Simulation summary

compound  system  theory  remark  result
amorphous WO3 with 4.1 OH per nm² (a model of tungsten's native oxide), carrying the product of O-H* + Mo(NMe2)4 → O-Mo(NMe2)3* + HNMe2  reaction Mo(NMe2)3* + H2 → MoH(NMe2)2* + HNMe2, 10 Pa gas pressure, 1.46 nm² cell  transition-state theory on r2SCAN+rVV10  not checked against measurements; one patch of a glass that a learned potential made; the precursor's own reaction is doubtful  log10 of the site-normalised net rate (s⁻¹) at 150 °C, parallel reactions not considered -8.3; log10 of the site-normalised net rate (s⁻¹) at 250 °C, parallel reactions not considered -6.3; log10 of the site-normalised net rate (s⁻¹) at 350 °C, parallel reactions not considered -4.9; log10 of the site-normalised net rate (s⁻¹) at 450 °C, parallel reactions not considered -3.9
bare Pt(111)  reaction Hf(NMe2)4 → C8H23HfN4* + H* (by C-H scission; Hf(NMe2)4 = tetrakis(dimethylamido)hafnium) at a full inhibitor layer of pyridine (bound by pyridine → C5H4N* + ½ H2; 4.2 per nm²), 1.67 nm² cell, gas at 10 Pa  transition-state theory on r2SCAN+rVV10  not checked against measurements; a product has no bond to the surface, and might desorb; assumes that the H is carried off; no saddle was found; the inhibitors move aside, over an unknown barrier; the products lie above the transition state; with estimated vibrations  log10 of the site-normalised net rate (s⁻¹) at 150 °C, parallel reactions not considered -13.7; log10 of the site-normalised net rate (s⁻¹) at 250 °C, parallel reactions not considered -12.0; log10 of the site-normalised net rate (s⁻¹) at 350 °C, parallel reactions not considered -10.8